- C-type Y2O3, vanadium on the Y site, charge -1, spin 3/2, on the Y site with 6 O at a mean 2.28 Å, about S6 symmetry, nucleus: Y with 6 O at 2.23 to 2.33 Å, 3.45 Å from the atom with the most spin, mean of 6 alike: r2SCAN on HSE06 geometries (remark: hardly checked against measurements for such a metal; the isotropic part lacks core polarization) isotropic part of the ⁸⁹Y hyperfine tensor -0.94 MHz, anisotropic ⁸⁹Y hyperfine parameter b (A∥ = a + 2b) -0.08 MHz
- monoclinic HfO2 (space group P21/c), Ta on Hf's site next to Y on Hf's site, charge +1, spin 1/2, about C1 symmetry, nucleus: Y with 7 O at 2.16 to 2.37 Å, part of the defect, 2.37 Å from the atom with the most spin: PBEsol on HSE06 geometries (remark: the isotropic part lacks core polarization) isotropic part of the ⁸⁹Y hyperfine tensor 2.07 MHz, anisotropic ⁸⁹Y hyperfine parameter b (A∥ = a + 2b) -0.05 MHz
- wurtzite AlN (space group P6_3mc), Zn–Y complex (Zn(Al)–Y(Al)), charge 0, spin 1/2, about Cs symmetry, nucleus: Y with 5 N at 2.14 to 2.82 Å, part of the defect, 2.17 Å from the atom with the most spin: DD-PBE0 on HSE06 geometries (remark: the isotropic part lacks core polarization) isotropic part of the ⁸⁹Y hyperfine tensor -10.4 MHz, anisotropic ⁸⁹Y hyperfine parameter b (A∥ = a + 2b) -9.03 MHz
- zircon-type HfSiO4, H–Y complex (H(i)–Y(Hf)), charge +1, spin 1/2, about C1 symmetry, nucleus: Y with 8 O at 2.14 to 2.63 Å and 1 H at 2.62 Å, part of the defect, 2.63 Å from the atom with the most spin: PBEsol on HSE06 geometries (remark: the isotropic part lacks core polarization) isotropic part of the ⁸⁹Y hyperfine tensor 1.68 MHz, anisotropic ⁸⁹Y hyperfine parameter b (A∥ = a + 2b) -0.83 MHz